{"compound": "Fe6GaSn", "space_group": "P4/mmm, no. 123", "method": "PBEsol", "mean density of states in a window of roughly ±0.2 eV centred on EF [states/eV per atom]": 0.829, "spin polarization near EF [%]": -37.84, "maximum local spin moment [μB]": 2.537, "E_MAE (easy axis > 0) [meV per atom]": -0.024, "Ku [MJ/m³]": -0.320, "orbital magnetic moment of the most magnetic element [μB]": 0.059}
{"compound": "Mn2Co3Au3", "space_group": "Pmmm", "system": "on the lattice of Mn2Pd3Au3", "method": "HISS", "remark": "doubtful: the cell isn't fully relaxed", "mean density of states in a window of roughly ±0.2 eV centred on EF [states/eV per atom]": 0.357, "spin polarization near EF [%]": -35.33, "maximum local spin moment [μB]": 4.430}